{"formula": "Co(tmeda)Cl adsorbed on Al/Co-terminated CoAl(110)", "case": "tmeda: tetramethylethylenediamine", "xc": "rev-vdW-DF2", "remark": "some starts fell apart, so it may be short-lived", "Co-Cl bond length within the adsorbate [Å]": 2.31}